r²SCAN-D4//ωB97X-D3(BJ) gives the gas-phase reaction Mo(N(CH3)2)4 + cyclo[NHSiH2NHSiH2] → Mo(cyclo[NSiH2NHSiH2])(N(CH3)2)3 + HN(CH3)2 (second reactant: a molecular model of a silazane ring of two Si; surface modeled: silicon nitride) (remark: not checked against measurements; a structure keeps a stray imaginary mode) a reaction enthalpy ΔH$_r$ (298 K) of 0.9 kJ/mol.
r2SCAN meta-GGA gives AlN (P63mc) with Pb on 2.78% of the Al sites (1.3×10²¹ cm⁻³) (periodic array of neutral dopants, at the undoped r2SCAN lattice, no spin-orbit coupling) (remark: not checked against measurements) a doping-induced valence band edge shift (aligned at the host cores) of -0.005 eV, a Bloch character retained by the valence band edge of 85 %, an atom-projected weight of Pb at the valence band edge E$_V$ of 1.6 % and an exchange splitting of the valence band maximum (minority minus majority spin) of 0.062 eV.
r²SCAN+rVV10 predicts that a Si atom (in C4H13N2Si; bonded to H and 2 N, and to O of the surface) of the adsorbed product of the step O-H* + SiH(NMe2)3 → O-SiH(NMe2)2* + HNMe2 on hydroxylated wurtzite ZnO(10-10), with 3.0 terminal OH, 3.0 bridging OH and 3.0 H2O per nm² (coverage 0.75 per nm²) (remark: the product may have lower forms) has an interatomic distance between bonded Si and H atoms of 1.49 Å, a min. Si-N bond distance of 1.71 Å, a longest Si-N bond distance of 1.76 Å, a r(Si_ads–O_surf) of 1.61 Å and a Δz above the uppermost heavy atom of the adsorbate-free surface of 1.5 Å.
HSE06-D3(BJ)//r²SCAN+rVV10 with a ωB97M-V cluster correction gives the reaction O-H* + O-SnI3* → (O)2SnI2* + HI (later ligand exchange; following O-H* + SnI4 → O-SnI3* + HI; the grafted Sn is bonded to one O of the surface) on a-SiO$_2$ surface with an areal OH density of 4.1 × 10¹⁴ cm⁻² (A$_{cell}$ = 1.45 nm²) (remark: r2SCAN+rVV10 missed its lab check on barriers; one patch of a glass that a learned potential made) an E$_a$ of 1.67 eV and an activation barrier for the reverse reaction, starting from the adsorbed products of 0.60 eV.
r²SCAN+rVV10 predicts that the SrO-terminated, hydroxylated and reconstructed tetragonal SrTiO$_3$(001) surface with two-Sr-bridging OH and lattice OH, after uptake of 5.0 HCl per nm² (1.21 nm² slab cell) (remark: a rebuilt layer, which a real surface needn't reach) has a mean Bader charge before the modification, lifted surface Sr bonded to 3 Cl of the added atoms of 1.63 e, a mean Bader charge on the modified surface, lifted Sr bonded to 3 added Cl of 1.65 e, an average length of the intact Sr–O back bonds before surface modification (lifted surface Sr bonded to 3 added Cl) of 2.532 Å and a mean d(Sr–O) of intact back bonds after modification (lifted surface Sr bearing 3 added Cl) of 2.562 Å.
r²SCAN ΔSCF on r²SCAN+rVV10 geometries predicts that a surface Ir atom (bonded to 9 Ir, and to C of the adsorbate; 1.1 Å below the adsorbate-free surface's top heavy atom) beside intact adsorbed dicobalt hexacarbonyl tert-butylacetylene on (2×2)-O_fcc/Ir(111) at θ_O = 0.25 (θ = 0.98 nm⁻²) (remark: its lab check passed, but had no case like this; at best metastable, as a reacted form is lower) has an Ir 4f7/2 binding energy (referenced to the Fermi level, calibrated to one measured line) of 60.56 eV, an Ir 4f7/2 core-level shift with respect to the substrate line of -0.25 eV, an initial-state term of ΔE$_B$(Ir 4f7/2) relative to the substrate line of -0.40 eV and a relaxation contribution to the Ir 4f7/2 chemical shift with respect to the substrate peak of 0.15 eV.
r²SCAN on HSE06 geometries gives Cu on Si's site in 3C-SiC (space group F-43m) (3C polytype, charge +1, spin 1, about C3v symmetry, nucleus: C with 3 Si at 1.89 Å and 1 Cu at 2.03 Å, 2.03 Å from the atom with the most spin) (remark: in a test radical the isotropic part was over 25% off the all-electron value) an isotropic ¹³C hyperfine coupling constant of 5.12 MHz and a dipolar ¹³C hyperfine coupling constant T (A∥ = a$_{iso}$ + 2T) of -0.35 MHz.
r²SCAN+rVV10//rev-vdW-DF2 predicts that the reaction MoO2(acac)2* → MoO2(CH3C(O)CHC(CH2)O)(acac)* + H* on Mo(321) precovered with 1.2 acac per nm² (1.67 nm² cell, acac: acetylacetonate) (remark: the same calculation in rev-vdW-DF2 missed its lab check on clean surfaces' barriers) has a forward activation barrier from the adsorbed reactant of 1.03 eV and an E$_{TS}$ relative to the gas-phase reactant of -5.96 eV.